Calculated properties

When the reaction H* + H* → H2(g) (recombinative desorption) at neighbouring atoms of two dimers in one row (Ge-H and Sn-H) on H-covered Ge(001)-2×1 (2.56 nm² cell) is calculated with transition-state theory on rev-vdW-DF2//r2SCAN+rVV10 (remark: r2SCAN+rVV10 missed its lab check on barriers), the log₁₀ of the first-order rate constant for barrier crossing at 300 °C, in s⁻¹ is 4.3, the log₁₀ of the first-order rate constant for barrier crossing at 400 °C, in s⁻¹ is 5.7 and the log₁₀ of the first-order rate constant for barrier crossing at 500 °C, in s⁻¹ is 6.6.
We ran transition-state theory on HSE06-D3(BJ)//r2SCAN+rVV10 on the ligand transfer F* + Si(CH3)4 → CH3* + SiF(CH3)3, which hands CH3 to a top Sc atom (originally bonded to 6 F) on sixfold-coordinated site on ScF₃(100) (1.62 nm² cell) (remark: r2SCAN+rVV10 missed its lab check on barriers; the products lie above the transition state) and found that its log10(k/s⁻¹) from the adsorbed state at 150 °C is -11.3, its log10(k/s⁻¹) from the adsorbed state at 250 °C is -6.8 and its log10(k/s⁻¹) from the adsorbed state at 350 °C is -3.8.
We ran transition-state theory on rev-vdW-DF2//r2SCAN+rVV10 on the reaction OH* + H* → O* + H2(g) (elimination from an adsorbed fragment; the group's H leaves with the other site's H) at two bonded surface atoms (In-OH and N-H) on otherwise clean InN(101̄0) surface (1.61 nm² cell) (remark: not checked against measurements; a spin crossing wasn't calculated; the surface rearranged as it relaxed) and found that its base-10 logarithm of the rate constant (s⁻¹) at 400 °C, with the start of the path as the reference state is -20.8, its base-10 logarithm of the rate constant (s⁻¹) at 550 °C, with the start of the path as the reference state is -14.5 and its base-10 logarithm of the rate constant (s⁻¹) at 700 °C, with the start of the path as the reference state is -10.2.
We ran transition-state theory on RPBE//r2SCAN+rVV10 on the etch step (*Si)GeF3 → *SiF + GeF2(g) (GeF2 leaving; once the site has reacted with 2 F2; Ge in place of the reacting Si atom) on Si(100)-(2×1), with one F on each dimer atom (1.18 nm² cell) (remark: r2SCAN+rVV10 missed its lab check on barriers) and found that its log10 of the barrier-crossing rate constant in s⁻¹ at 25 °C is -0.7, its log10 of the barrier-crossing rate constant in s⁻¹ at 250 °C is 5.2 and its log10 of the barrier-crossing rate constant in s⁻¹ at 600 °C is 8.4.
When the reaction O-Zr(C5H5)(NMe2)2* + H2O → O-Zr(C5H5)(NMe2)(OH)* + HNMe2 (co-reactant's ligand exchange; following O-H* + ZrCp(NMe2)3 → O-Zr(C5H5)(NMe2)2* + HNMe2; the grafted Zr is bonded to two O and one OH of the surface) on monoclinic HfO₂(001) hydroxylated to 7.6 bridging OH/nm² (1.06 nm² cell) is calculated with transition-state theory on rev-vdW-DF2//r2SCAN+rVV10 (remark: r2SCAN+rVV10 missed its lab check on barriers; a higher saddle may lie on the way; the barrier may be largely the molecule's release from another site), the log10(k/s⁻¹) from the adsorbed state at 300 °C is 5.6 and the log10(k/s⁻¹) from the adsorbed state at 400 °C is 6.7.
We ran transition-state theory on HSE06-D3(BJ)//r2SCAN+rVV10 with a CCSD(T) cluster correction on the etch step (*O)2SiF2 + HF(g) + MeOH(g) → (*O)SiF3 + *OH + CH3OH(g) (HF breaking the Si-O back bond, with MeOH as the proton's relay) on hydroxylated α-quartz SiO₂(0001) (9.7 geminal silanols/nm²) (1.44 nm² cell) (remark: r2SCAN+rVV10 missed its lab check on barriers; a higher saddle may lie on the way; a lower path may exist; this method's largest rise lies between other states) and found that its log10(k/s⁻¹) for barrier crossing from the adsorbed state at 25 °C is -18.2, its log10(k/s⁻¹) for barrier crossing from the adsorbed state at 250 °C is -5.5 and its log10(k/s⁻¹) for barrier crossing from the adsorbed state at 600 °C is 1.2.
We ran transition-state theory on RPBE//r2SCAN+rVV10 on the etch step (*N)2(*NH)Si(NH2) + HCl(g) → (*N)2(*NH)SiCl + NH3(g) (HCl replacing NH2) on amorphous Si₃N₄ slab bearing 4.3 NH₂ and 4.3 NH per square nanometer of surface (at the Si that starts bonded to N at 1.71, N at 1.71, N at 1.81 and N at 1.85 Å, whose 1.71 Å bond breaks, 1.16 nm² cell) (remark: r2SCAN+rVV10 missed its lab check on barriers; a higher saddle may lie on the way; a proton is already shared or passed in the adsorbed state; its edge-sharing tetrahedra may be unusually reactive; one patch of a glass that a learned potential made; one site of one small amorphous model; the saddle covers only a later part of the step; the surface is metastable, as it has a lower form) and found that its log10(k/s⁻¹) for barrier crossing from the adsorbed state at 25 °C is -15.3, its log10(k/s⁻¹) for barrier crossing from the adsorbed state at 250 °C is -3.2 and its log10(k/s⁻¹) for barrier crossing from the adsorbed state at 600 °C is 3.2.
We ran transition-state theory on r2SCAN+rVV10 on the etch step *RuO + *F → RuOF(g) (the Ru is an adatom, and takes F from the terrace) on Ru(101̄0) bearing 1.1 terrace F per nm² (0.92 nm² cell) (remark: not checked against measurements; its electronic state is in doubt; r2SCAN+rVV10's magnetism here may be an artefact; the products lie above the transition state) and found that its log10 of the barrier-crossing rate constant in s⁻¹ at 25 °C is 7.0, its log10 of the barrier-crossing rate constant in s⁻¹ at 250 °C is 9.5 and its log10 of the barrier-crossing rate constant in s⁻¹ at 600 °C is 10.8.
We ran transition-state theory on RPBE//r2SCAN+rVV10 on the reaction C2H5* + H* → C2H6(g) (recombinative desorption) at two bonded surface atoms (In-C2H5 and As-H) on otherwise clean InAs(110) surface (1.57 nm² cell) (remark: r2SCAN+rVV10 missed its lab check on barriers) and found that its log₁₀ of the first-order rate constant for barrier crossing at 400 °C, in s⁻¹ is 2.5, its log₁₀ of the first-order rate constant for barrier crossing at 550 °C, in s⁻¹ is 4.4 and its log₁₀ of the first-order rate constant for barrier crossing at 700 °C, in s⁻¹ is 5.7.
When the reaction SiH3* → SiH2* + H* (decomposition of an adsorbed fragment; the group's H moves to a surface Ga atom that is two bonds from its site, and its Si atom bonds to a surface P atom that is three or more bonds from its site) at two bonded surface atoms (Ga-SiH3 and P-H) on otherwise clean GaP(110) (1.25 nm² cell) is calculated with transition-state theory on rev-vdW-DF2//r2SCAN+rVV10 (remark: r2SCAN+rVV10 missed its lab check on barriers), the base-10 logarithm of the rate constant in s⁻¹ for crossing the activation barrier at 400 °C is 6.0, the base-10 logarithm of the rate constant in s⁻¹ for crossing the activation barrier at 550 °C is 7.0 and the base-10 logarithm of the rate constant in s⁻¹ for crossing the activation barrier at 700 °C is 7.6.
When the etch step Br2(g) → Br (on 1 In) + Br (on 1 P) (Br2 breaking its Br-Br bond) on clean InP(110) (1.47 nm² cell) is calculated with transition-state theory on RPBE//r2SCAN+rVV10 (remark: not checked against measurements; the saddle may be that of another motion), the log10(k/s⁻¹) from the adsorbed state at 25 °C is 8.1, the log10(k/s⁻¹) from the adsorbed state at 250 °C is 9.9 and the log10(k/s⁻¹) from the adsorbed state at 600 °C is 10.9.
We ran transition-state theory on r2SCAN+rVV10 on the reaction BCl2* + H* → BCl* + HCl(g) (elimination from an adsorbed fragment; the group's Cl leaves with the other site's H, and its B atom bonds to that site) at the two atoms of one dimer (Ge-BCl2 and Ge-H) on hydrogen-passivated (2×1) reconstruction of the germanium (001) surface, outside the reaction site (2.56 nm² cell) (remark: not checked against measurements) and found that its log₁₀ of the first-order rate constant for barrier crossing at 300 °C, in s⁻¹ is -7.0, its log₁₀ of the first-order rate constant for barrier crossing at 400 °C, in s⁻¹ is -3.9 and its log₁₀ of the first-order rate constant for barrier crossing at 500 °C, in s⁻¹ is -1.7.
We ran transition-state theory on r2SCAN+rVV10 on the reaction N-H* + InMe3 → N-InMe2* + CH4 (first ligand exchange) on TaN(0001) (θ phase), NH-terminated with every next-layer N site filled by NH (0.89 nm² cell) (remark: this method missed its lab check on barriers; a structure isn't fully relaxed; its electronic state is in doubt) and found that its log10(k/s⁻¹) from the adsorbed state at 100 °C is 2.2, its log10(k/s⁻¹) from the adsorbed state at 200 °C is 4.4, its log10(k/s⁻¹) from the adsorbed state at 300 °C is 5.9 and its log10(k/s⁻¹) from the adsorbed state at 400 °C is 6.9.
When the etch step (*Ge)2(*GeH)Si(OH) + HF(g) + H2O(g) → (*Ge)2SiF(OH) + *GeH2 + H2O(g) (HF breaking the Si-Ge dimer bond, with H2O as the proton's relay) on Si0.5Ge0.5(100), with OH on each dimer's Si and H on its Ge, on alternate sides of the row (at the Si that starts bonded to O at 1.66, Ge at 2.39, Ge at 2.39 and Ge at 2.46 Å, whose 2.46 Å bond breaks, 1.22 nm² cell) is calculated with transition-state theory on HSE06-D3(BJ)//r2SCAN+rVV10 (remark: r2SCAN+rVV10 missed its lab check on barriers; one random arrangement of the alloy), the log10(k/s⁻¹) for barrier crossing from the adsorbed state at 25 °C is -5.7, the log10(k/s⁻¹) for barrier crossing from the adsorbed state at 250 °C is 1.1 and the log10(k/s⁻¹) for barrier crossing from the adsorbed state at 600 °C is 4.7.
We ran transition-state theory on RPBE//r2SCAN+rVV10 on the reaction H* + H* → H2(g) (recombinative desorption) at two top atoms that face each other across a trough (Ga-H and N-H) on otherwise clean GaN(101̄0) surface (1.32 nm² cell) (remark: r2SCAN+rVV10 missed its lab check on barriers) and found that its log₁₀ of the first-order rate constant for barrier crossing at 700 °C, in s⁻¹ is 6.5, its log₁₀ of the first-order rate constant for barrier crossing at 900 °C, in s⁻¹ is 7.6 and its log₁₀ of the first-order rate constant for barrier crossing at 1100 °C, in s⁻¹ is 8.4.
We ran transition-state theory on r2SCAN+rVV10 on the ligand transfer F* + AlCl(CH3)2 → CH3* + AlFCl(CH3), which hands CH3 to a top Zr atom (originally bonded to 6 F) on β-ZrF₄(1̄11) surface (1.80 nm² cell) (remark: this method missed its lab check on barriers; a higher saddle may lie on the way; a lower path may exist; the barrier may be largely the molecule's release from another site; the products lie above the transition state) and found that its log10(k/s⁻¹) from the adsorbed state at 150 °C is 7.2, its log10(k/s⁻¹) from the adsorbed state at 250 °C is 8.0 and its log10(k/s⁻¹) from the adsorbed state at 350 °C is 8.5.